Computed values

Calculations on Li2MnSiSe4 (I-4, No. 82) with r2SCAN (remark: doubtful) yield a CBM effective mass of 2.37 m_0.
With HSEsol, we obtain for C14H12N2O4 (P-1, No. 2) (remark: doubtful) a CBM effective mass of 2.55 m_0.
With GLLB-SC, we obtain for BaNa2GeSSe3 (Cm, No. 8) a CBM effective mass of 0.54 m_0.
Calculations on LuBiC3N6 (R3, No. 146) with mTASK yield a CBM effective mass of 1.03 m_0.
With PBEsol, we obtain for Cs2TaOI5 (I4mm, No. 107) a CBM effective mass of 0.73 m_0.
Calculations on NaScPb2O6 (R3, No. 146) with WC yield a CBM effective mass of 0.41 m_0.
With r2SCAN, we obtain for BaBiSbO6 (P312, No. 149) (fixed BaBiAsO6 cell) a CBM effective mass of 0.54 m_0.
With AK13, we obtain for C7H6N4S3 (P-1) (remark: doubtful) a CBM effective mass of 6.72 m_0.
Calculations on MgCdZn2Te4 (P3m1) with r2SCAN yield a CBM effective mass of 0.13 m_0.
With HSE06+D3, we obtain for Br3F (Cmc2_1, No. 36) (at 6 gigapascals) a CBM effective mass of 0.43 m_0.
Calculations on yttrium trifluoride (YF3) (Pmmn, No. 59) with r2SCAN yield a CBM effective mass of 2.38 m_0.
Calculations on Al5PSb4 (R3m, No. 160) with PBEsol (remark: doubtful: the gap is so narrow that the bands may be inverted) yield a CBM effective mass of 0.13 m_0.
Calculations on Zr4Rh4SbAs3 (P-43m, No. 215) (uniaxial strain ε = -1.5% along [001]) with PBEsol (remark: doubtful) yield a CBM effective mass of 0.32 m_0.
With r2SCAN, we obtain for MgHgTe2 (Aem2) a CBM effective mass of 0.12 m_0.
With TASK, we obtain for C26H12S8 (P-1, No. 2) (at 2 gigapascals) (remark: doubtful) a CBM effective mass of 1.90 m_0.
Calculations on strontium dioxide (SrO2) (C2/c, No. 15) with HSE06 (remark: doubtful: the differences between the cells may be largely numerical noise or rounding) yield a CBM effective mass of 0.91 m_0.
With HSEsol, we obtain for CdHgSSe (P3m1, No. 156) a CBM effective mass of 0.07 m_0.
With HSE06, we obtain for Li3YAs2 (P-3m1, No. 164) a CBM effective mass of 0.31 m_0.
Calculations on Zn6SSe2Te3 (Pm, No. 6) with LDA yield a CBM effective mass of 0.09 m_0.
With r2SCAN, we obtain for PbMgLa2O5 (Immm, No. 71) (fixed BaMgLa2O5 cell) a CBM effective mass of 0.47 m_0.
Calculations on rhombohedral double perovskite Ba2BiTaO6 (at 6 gigapascals) with rSCAN yield a CBM effective mass of 0.51 m_0.
Calculations on In3ScO6 (R-3, No. 148) with PBEsol yield a CBM effective mass of 0.25 m_0.
With r2SCAN, we obtain for Cs4Ag2PBi (Amm2, No. 38) (remark: doubtful: two programs disagree under PBEsol) a CBM effective mass of 0.32 m_0.
With r2SCAN, we obtain for trilithium vanadate (Li3VO4) (P2/c, No. 13) ([010] axis strained by -3%, remaining dimensions unchanged) a CBM effective mass of 3.42 m_0.
With HSEsol, we obtain for chalcopyrite silver aluminum diselenide a CBM effective mass of 0.15 m_0.
Calculations on PbMn2Cl6 (P-31m, No. 162) (uniaxial strain ε = +1% along [0001]) with PBEsol yield a CBM effective mass of 1.19 m_0.
Calculations on SnSi5N8 (Pm) with PBEsol yield a CBM effective mass of 0.51 m_0.
Calculations on Sr3In3Ge2NbO14 (P321) with PBEsol yield a CBM effective mass of 0.45 m_0.
Calculations on CsHI2 (I4/mcm, No. 140) ([100] axis strained by -1.5%, remaining dimensions unchanged) with r2SCAN+SOC yield a CBM effective mass of 0.68 m_0.
With r2SCAN+D3(BJ), we obtain for C10H24P2O4 (C2/m) (+2% uniaxial strain along [001], other dimensions held) a CBM effective mass of 1.96 m_0.
Calculations on TiGeSi2O8 (Pm, No. 6) with PBEsol yield a CBM effective mass of 0.99 m_0.
Calculations on C4H9Cl2F3O3PSeSb (P2_1/c, No. 14) with rVV10 (remark: doubtful) yield a CBM effective mass of 3.10 m_0.